First-principles data

Formula	Space group	System	observed	Method	Result
tetragonal Bi<sub>4</sub>Ge<sub>3</sub>O<sub>12</sub>	I4/mmm	+3% [110] uniaxial strain	unstrained Bi4Ge3O12 (I-43d): density = 7.1 g/cm³ (single crystal)	r²SCAN+D3(BJ)	lattice parameter a 3.761 Å; c 32.10 Å; ρ 9.115 g/cc; mean nearest-neighbour distance 2.003 Å; smallest first-neighbour distance of oxygen 1.743 Å; maximum first-shell bond length around oxygen 2.280 Å
PtHgF6	R-3, No. 148	uniaxial strain ε = +0.8% along [0001]	-	HSE06	calculated band gap 3.67 eV
rhombohedral Zr<sub>3</sub>O	R-3c	biaxially strained by +3% in the (11-20) plane, cell otherwise fixed	-	HSE06	DOS within ~0.2 eV of E<sub>F</sub> 0.278 states/eV per atom; E<sub>strain</sub> 30.99 meV atom⁻¹; average in-plane stress (σ<sub>xx</sub> + σ<sub>yy</sub>)/2 (tensile > 0) 8.626 GPa
NiAgMn3	Cm	-	-	PBEsol	ρ 8.167 g/cc; mean nearest-neighbour distance 2.492 Å; lattice parameter a 9.418 Å; b-axis lattice constant 2.934 Å; c 6.608 Å; angle between the a and c axes of the conventional cell 132.4 °